DFT results

Calculations on BaBe2Sb2 (space group I4/mmm) with HSE06 (remark: doubtful) yield a calculated Eg of 0.21 eV. With M06-SX, we obtain for Gd3MoO6 (space group R-3) (remark: doubtful: the run may have ended in a false, metastable or unconverged electronic or spin state) a calculated Eg of 1.87 eV.